Computed values

Task: estimate the optB88-vdW result for substitutional lead on the silicon site (Pb<sub>Si</sub>) in Hf<sub>2</sub>Si (dihafnium silicide) (space group I4/mcm) (substituted fraction x = 1/8).
Answer: DOS near E<sub>F</sub> (about ±0.4 eV) 0.481 states/eV per atom

Q: What does r2SCAN give for PdV (space group P4/mmm)?
A: The cell volume per atom is 13.9 Å3/atom.

Q: What does HISS+SOC give for the (110) surface of AlCuIrTi (space group F-43m) (t<sub>film</sub> = 4.3 Å)?
A: The theoretical VBM–CBM gap is 0.00 eV.

Q: What does r2SCAN+SOC give for neutral zirconium on the titanium site (Zr<sub>Ti</sub>) (site 3 of 5) in ordered Zr<sub>0.25</sub>Ti<sub>0.75</sub>Si<sub>0.875</sub>Ge<sub>0.125</sub> (space group Cm) (32-atom host supercell, chemical potentials taken from the elemental phases) (remark: doubtful: it includes the strain energy of another functional's geometry)?
A: The formation energy E<sub>f</sub> is -0.29 eV.

Task: estimate the PBEsol result for RhCoV<sub>3</sub>Nb<sub>3</sub> (space group R3).
Answer: DOS near E<sub>F</sub> (about ±0.4 eV) 1.061 states/eV per atom, ΔH<sub>mix</sub> relative to Nb<sub>6</sub>CoRh (Pm-3) and V<sub>6</sub>CoRh (Pm-3) 40.35 meV per atom, Hill-averaged shear modulus G<sub>H</sub> 94.39 GPa, Hill-averaged Young's modulus 247.5 GPa, highest zone-center phonon frequency of the computed cell 336.9 cm-1 and Hill-averaged Poisson ratio 0.311

Q: What does HSE12 give for the (100) surface of Ga<sub>3</sub>CuGd (space group I4mm) (t<sub>film</sub> = 6.1 Å) (remark: doubtful: it includes the strain energy of another functional's geometry)?
A: The γ<sub>surf</sub> is 1.22 J m-2.

Q: What does MS-PBEl give for the (001) surface of Ti<sub>2</sub>HfSb (space group Cmcm) (t<sub>film</sub> = 7.8 Å)?
A: The E<sub>vac</sub> − E<sub>F</sub> is 3.86 eV.

Q: What does PBEsol give for the neutral zinc vacancy (V<sub>Zn</sub>) in ZnHg<sub>2</sub>O<sub>3</sub> (space group Cmc2<sub>1</sub>) (periodic cell with 36 atoms) (remark: doubtful: the moment doesn't fit the electron count, so bands are partly filled on this k-mesh)?
A: The cell spin magnetic moment is 0.727 Bohr magnetons and the largest on-site spin moment is 0.116 Bohr magnetons.

Q: What does r2SCAN give for the (100) surface of Bi<sub>2</sub>In<sub>3</sub>Ba<sub>2</sub> (space group C2/m) (t<sub>film</sub> = 11.5 Å)?
A: The DOS near E<sub>F</sub> (about ±0.2 eV) is 0.497 states/eV per atom.

Task: estimate the HSE06 result for a neutral Al-on-Sb antisite (site 2 of 2) in Al5P2Sb3 (space group I-4m2) (50-atom cell, from the pure elements) (remark: doubtful: it includes the strain energy of another functional's geometry).
Answer: formation energy E<sub>f</sub> 2.81 eV

Task: estimate the HISS result for the (110) surface of In<sub>4</sub>PdLa (space group Cmcm) (t<sub>film</sub> = 4.4 Å) (remark: doubtful: it includes the strain energy of another functional's geometry).
Answer: γ<sub>surf</sub> 0.95 J m-2

Q: What does PBEsol give for Mn4CuO8 (space group C2/m)?
A: The DOS near E<sub>F</sub> (about ±0.4 eV) is 0.436 states/eV per atom, the spin polarization near the Fermi level is -87.30 % and the largest on-site spin moment is 2.399 Bohr magnetons.

Task: estimate the r2SCAN result for substitutional gallium on the zinc site (Ga<sub>Zn</sub>) (4-fold site) in ordered BaMg<sub>0.5</sub>Zn<sub>1.5</sub>Si<sub>2</sub> (space group P-4m2) (substituted fraction x = 1/12).
Answer: a 4.455 Å, c 10.78 Å, mean dopant–neighbour distance over the 4 closest atoms 2.671 Å and relative variation of the volume per atom 0.131 %

Task: estimate the r2SCAN result for the (100) surface of CuNiPtTa (space group I-4m2) (t<sub>film</sub> = 3.8 Å).
Answer: E<sub>vac</sub> − E<sub>F</sub> 4.84 eV

Task: estimate the r2SCAN+rVV10 result for ZrTeS<sub>4</sub> (space group P2/m).
Answer: theoretical lowest direct bandgap 1.237 eV

Q: What does HSE06 give for the (100) surface of Rb<sub>2</sub>Cs<sub>2</sub>OAt<sub>2</sub> (space group I4/mmm) (t<sub>film</sub> = 5.7 Å)?
A: The γ<sub>surf</sub> is 0.12 J m-2.